compound	symmetry	case	functional	remark	result
CdZn	-	film with its surfaces parallel to the (11-20) planes, about 9 Å thick, with In for the outermost Cd	rSCAN	doubtful	electron work function 4.29 eV
NiO	-	two-dimensional structure	PBEsol	-	density of states N(E) averaged over approximately EF ± 0.4 eV 0.956 states/eV per atom; spin polarization near the Fermi level -43.30 %; highest spin moment of any atom 0.838 Bohr magnetons
Cd6S3SeTe2	P3m1	neutral S vacancy (site 3 of 3), 36-atom cell	PBE	-	average outward breathing displacement of the defect's nearest neighbours 0.050 angstrom; maximum host-atom displacement 0.801 angstrom
Zr3MoC4	R-3m	-	r²SCAN	-	E_form -0.80 eV/atom
AlMo2N4W	P1, no. 1	S_N (next to 1 Mo and 2 W), 1 in 12	r²SCAN	-	density of states N(E) averaged over approximately EF ± 0.4 eV 0.334 states/eV per atom
K3AuSi4	Pmmn	-	PET-MAD-S 1.6 (machine-learned potential)	-	average volume per atom 29.1 A^3/atom
IrPtSi2	-	film with its surfaces parallel to the (100) planes, about 7 Å thick (on the ordered crystal's own axes), with Ni for the outermost Ir	optB88-vdW	-	electron work function 5.01 eV
chalcopyrite As2MgSi	-	-	PET-OMAD-S (machine-learned potential)	-	average volume per atom 23.4 A^3/atom
Ge11Si3Sn2	Pm, no. 6	-	r²SCAN	-	E_form 0.07 eV/atom
N2TaW	Imm2, no. 44	(100) surface plane, 8.8 Å film	vdW-DF	-	density of states N(E) averaged over approximately EF ± 0.2 eV 0.360 states/eV per atom
O12Sc4TiZr2	R-3, no. 148	-	optB88-vdW	doubtful: it includes the strain energy of another functional's geometry	E_mix (ref. Sc4Ti3O12 and Sc4Zr3O12, both R-3) 20.71 meV atom⁻¹
InS	Pnnm, no. 58	(010) surface plane, 10.7 Å film	PBEsol+D3	doubtful: it includes the strain energy of another functional's geometry	specific surface energy 0.95 J m⁻²
HfO8Ti2Zr	C222, no. 21	-	LDA	-	calculated bandgap energy 2.23 eV
O8WZr3	P-4m2, no. 115	-	PET-OMat-S (machine-learned potential)	-	arithmetic mean of the Voigt and Reuss shear moduli 94.32 GPa; isotropic Young's modulus in the Voigt–Reuss–Hill (VRH) scheme 241.7 GPa; C11 371.9 GPa; C12 207.5 GPa; C13 62.66 GPa; C33 299.5 GPa
Br3Ru	P63/mcm, no. 193	neutral v_Ru, 24-atom cell, Ru-rich	SCAN	doubtful: it includes the strain energy of another functional's geometry	E_form 1.92 eV
MgSSe4Zn4	R3m, no. 160	-	LDA	-	me* 0.10 mₑ